Simulation summary

| compound | space group | functional | remark | result |
|---|---|---|---|---|
| ErCrTeO6 | P-31c | r2SCAN+U | 4f levels left out; 4f moments left out | dE_g/dP 21.2 meV/GPa; computed V(dE_g/dV) -3.49 eV; logarithmic volume derivative of the magnetic moment 0.12; bulk modulus under hydrostatic loading 165 GPa |
| Ag3TaF8 | C222 | r2SCAN+rVV10 | - | dE_g/dP -130 meV/GPa; computed V(dE_g/dV) 1.88 eV; computed volume deformation potential of the minimum direct band gap 1.89 eV; bulk modulus under hydrostatic loading 14.4 GPa |
| C6H10O | P212121 | r2SCAN+rVV10 | - | dE_g/dP -0.8 meV/GPa; computed V(dE_g/dV) 0.01 eV; computed volume deformation potential of the minimum direct band gap -0.07 eV; bulk modulus under hydrostatic loading 11.2 GPa |
| CoCrS3 | P21/m | DFT-r2SCAN | - | dE_g/dP -52.5 meV/GPa; computed V(dE_g/dV) 3.82 eV; computed volume deformation potential of the minimum direct band gap 2.06 eV; logarithmic volume derivative of the magnetic moment 0.35; bulk modulus under hydrostatic loading 72.7 GPa |
| K3HoSi2O7 | P63/mcm | DFT-r2SCAN | 4f levels left out | dE_g/dP 27.7 meV/GPa; computed V(dE_g/dV) -2.72 eV; computed volume deformation potential of the minimum direct band gap -2.72 eV; bulk modulus under hydrostatic loading 98.3 GPa |
| Ca6NiN5 | P63/mcm | DFT-r2SCAN | - | dE_g/dP -7.1 meV/GPa; computed V(dE_g/dV) 0.60 eV; computed volume deformation potential of the minimum direct band gap 0.40 eV; logarithmic volume derivative of the magnetic moment 0.16; bulk modulus under hydrostatic loading 84.8 GPa |
| ScSiSe3 | R-3 | r2SCAN+rVV10 | - | dE_g/dP -41.8 meV/GPa; computed V(dE_g/dV) 1.12 eV; computed volume deformation potential of the minimum direct band gap 0.89 eV; bulk modulus under hydrostatic loading 26.7 GPa |
| LiSr2ReN4 | P21/m | DFT-r2SCAN | - | dE_g/dP 1.5 meV/GPa; computed V(dE_g/dV) -0.12 eV; computed volume deformation potential of the minimum direct band gap -0.44 eV; bulk modulus under hydrostatic loading 81.8 GPa |
| tetragonal sodium gadolinium tungstate | I-4 | DFT-r2SCAN | - | dE_g/dP 5.2 meV/GPa; computed V(dE_g/dV) -0.43 eV; computed volume deformation potential of the minimum direct band gap -0.32 eV; logarithmic volume derivative of the magnetic moment 0.01; bulk modulus under hydrostatic loading 82.4 GPa |
| Li3VO4·6H2O | R3 | DFT-r2SCAN | - | dE_g/dP 11.0 meV/GPa; computed V(dE_g/dV) -0.48 eV; computed volume deformation potential of the minimum direct band gap -0.49 eV; bulk modulus under hydrostatic loading 43.4 GPa |
| C15H12N4OS | P-1 | r2SCAN+rVV10 | - | dE_g/dP -107 meV/GPa; computed V(dE_g/dV) 1.46 eV; computed volume deformation potential of the minimum direct band gap 1.38 eV; bulk modulus under hydrostatic loading 13.7 GPa |
| Lu(OH)2Cl | P21/m | r2SCAN+rVV10 | - | dE_g/dP -5.9 meV/GPa; computed V(dE_g/dV) 0.36 eV; computed volume deformation potential of the minimum direct band gap 0.36 eV; bulk modulus under hydrostatic loading 61.2 GPa |